DFT results

crystal, symmetry, system, theory, surface energy σ [J/m²]
Au2Na3PtSn3, "P-62m, No. 189", (30-31) surface, r2SCAN meta-GGA, 0.63